| formula | space group | system | theory | remark | result |
|---|---|---|---|---|---|
| In-Zn-O in the amorphous phase (In:Zn at. ratio 2:1) | - | O atom (bonded to 3 In and 1 Zn; 3.07 Å from the defect) at interstitial H (charge -1; as a hydroxyl; nearest metals Zn at 2.4 Å, In at 2.8 Å, In at 2.9 Å, In at 3.0 Å and In at 3.1 Å) | r2SCAN meta-GGA | not checked against measurements; a learned potential made the glass; metals trap two of the electrons, and in HSE06 such forms are almost never as stable as charge +1; without the cell's charged background, about 0.2 eV higher per unit of positive charge; with the core hole its sign may differ | initial-state O 1s core-level shift (CLS) from the mean O binding energy in the defect-free film -0.09 eV; initial-state contribution to the O 1s binding energy shift, referenced to the same atom with no defect present 0.14 eV |
| gas-phase ion-pair formation e⁻ + IrCp(NH3) → IrCp⁻ + NH3⁺ + e⁻ | - | - | CCSD(T)//ωB97X-D3(BJ) | not checked against measurements | thermochemical threshold at 0 K 10.51 eV |
| amorphous Ga2O3 | - | Ga atom (bonded to 4 O; 3.19 Å from the defect) at an O vacancy holding one H (charge +1; as H on metal; the missing O was bonded to 3 Ga; nearest metals Ga at 1.8 Å, Ga at 2.1 Å, Ga at 2.4 Å, Ga at 3.2 Å and Ga at 3.5 Å) | r2SCAN meta-GGA | such values missed their lab check; a learned potential made the glass | ⁷¹Ga NMR quadrupolar coupling parameter C_Q 15.7 MHz; asymmetry parameter of the nuclear quadrupole interaction 0.05 |
| CH3CH(CH3)OH* dissociation to CH3C(CH3)OH* + H* on CH2CHCH2/Ru(0001) with 2.9 CH2CHCH2 species/nm² | - | 1.02 nm² surface supercell | RPBE//rev-vdW-DF2 | the reactant is unbound in this method, so this means little | intrinsic activation energy of the surface step, from the adsorbed reactant 1.40 eV |
| BP (F-43m) with a substitutional tin concentration of 1.3×10²¹ cm⁻³ (3.12% of the boron sublattice) | - | neutral dopants in a periodic supercell, undoped r2SCAN lattice parameters, without SOC | TASK on r²SCAN geometries | the same calculation in HSE06 missed its lab check | calculated change in Eg on adding as many electrons to the undoped host in jellium -0.019 eV; Drude effective mass of the pure host with as many conduction electrons on a homogeneous positive background 0.386 m₀; unscreened plasma frequency of the undoped host with the same number of electrons in a jellium background 2.19 eV |
| amorphous Al3O3N | - | reaction Al-O + H2 → Al-H + H-O of one molecule with one Al-O bond, at one 1.84 Å bond picked as typical, with the attacked Al bonded to 3 O and 1 N, and the leaving O to 3 Al at angles of 112° and 141° to the bond, before the molecule comes | r²SCAN+rVV10 | a learned potential made the glass | Bader charge on the attacked Al atom 2.46 e; leaving O Bader charge -1.68 e |
| protonolysis reaction ZrCl4 + HN(CH3)2 → Zr(N(CH3)2)Cl3 + HCl in the gas phase | - | - | PBE0-D3(BJ)//ωB97X-D3(BJ) | the same calculation in ωB97M-V missed its lab check on transition metals' reaction enthalpies | ΔH_rxn at 298 K 58.0 kJ mol⁻¹ |
| reaction Mo(PhEt)2* + O* → Mo(cyclo[C(CHCH3)CHCHCHCHCH])(PhEt)* + OH* on Mo(111) | - | PhEt: ethylbenzene | rev-vdW-DF2 | this method missed its lab check; an adsorbate's ring lies on the surface, and has nearly left its metal | activation energy Ea (reference: reactants adsorbed separately) 0.71 eV |
| one carbon atom introduced into the amorphous Ru70Ta30 structure | - | in one cell, at the most stable site, with nearby atoms Ru 1.98, Ru 2.01, Ru 2.12, Ru 2.14, Ta 2.15, Ta 2.31 Å away, without zero-point energy | PBEsol on rescaled r²SCAN geometries | not checked against measurements; a learned potential made the glass | solution energy at the most stable site per atom, relative to diamond -0.33 eV |
| WO2Cl2* → WO2Cl* + Cl* on O-precovered, Si-terminated tetragonal WSi2(112) (12.9 O/nm²) | - | 1.24 nm² surface supercell | harmonic transition-state theory on optB88-vdW//rev-vdW-DF2 | the same calculation in rev-vdW-DF2 missed its lab check on clean surfaces' barriers; the surface itself rearranges; an adsorbed state may be short-lived; it may split as it lands; may include a further rebuilding of the surface | decadic logarithm of the forward rate coefficient in s⁻¹ at 200 °C 1.6; decadic logarithm of the forward rate coefficient in s⁻¹ at 300 °C 3.4; decadic logarithm of the forward rate coefficient in s⁻¹ at 400 °C 4.7 |
| Zn4SeS3 | P-43m | substitutional Bi on the Se site, chemically ordered alloy | DD-RSH-CAM | this charge state isn't settled | shortest Bi–Zn bond length, q = +1 2.67 Å; displacement of Bi from the lattice site in charge state +1 0.07 Å; shortest Bi–Zn bond length, q = 0 2.61 Å; displacement of Bi from the lattice site in charge state 0 0.02 Å; shortest Bi–Zn bond length, q = -1 2.53 Å; displacement of Bi from the lattice site in charge state -1 0.01 Å |
| oxygen vacancy in amorphous In–Si–Zn–O (In:Si:Zn = 3:1:2) | - | O coordination 2 In + 1 Si, mean of 3 sites | HSE06 hybrid DFT | a learned potential made the glass; probably too shallow; leaves out levels buried in the valence band; some of its traps are shallow in r2SCAN, and may ionise in a larger cell | occupied KS defect level relative to the CBM, charge state 0 -1.37 eV |
| galena (PbS) | Fm-3m | Rh on Pb's site, with the pure elements as reservoirs | rev-vdW-DF2 with HSE06 band edges | not checked against measurements | formation energy with the Fermi level at midgap 1.92 eV; equilibrium charge state for a mid-gap Fermi level 1 e |
| gas-phase dissociative ionization e⁻ + ScH(NMe2)2 → ScH(NMe2)⁺ + NMe2 + 2 e⁻ | - | - | CCSD(T)//ωB97X-D3(BJ) | not checked against measurements | thermochemical threshold at 0 K 9.89 eV |
| In-Ga-O in the amorphous phase (In:Ga at. ratio 2:1) | - | O atom (bonded to 1 In and 2 Ga; to 2 In and 2 Ga without the defect; 2.53 Å from the defect) at interstitial H (charge -1; as H on metal; nearest metals In at 1.7 Å, In at 2.7 Å, In at 2.9 Å, In at 3.3 Å and In at 3.4 Å) | r2SCAN meta-GGA | not checked against measurements; a learned potential made the glass; usually not the lowest form at this charge; includes a lasting rearrangement of the glass; without the cell's charged background, about 0.2 eV higher per unit of positive charge; with the core hole its sign may differ | initial-state O 1s core-level shift (CLS) from the mean O binding energy in the defect-free film 0.51 eV; initial-state contribution to the O 1s binding energy shift, referenced to the same atom with no defect present -0.35 eV |
| gaseous AsO2H | - | name: hydridodioxoarsenic | binary-encounter-Bethe (BEB) theory on G0W0 levels//ωB97X-D3(BJ) | not checked against measurements | electron energy E_max at peak ionization cross section 85 eV |